According to r2SCAN+rVV10, a 1T-HfS$_2$-monolayer-supported Sb4 cluster (energetically best mounded or standing shape) has a shortest Sb-Sb internuclear distance in the cluster of 2.82 Å, a d$_{min}$ to surface S of 3.79 Å, a total Bader charge of the cluster of 0.11 e, a Hirshfeld net spin population N↑ − N↓ of the cluster of 0.0 μ_B and an E$_{adh}$, frozen free-cluster reference (positive = bound) of 0.51 eV.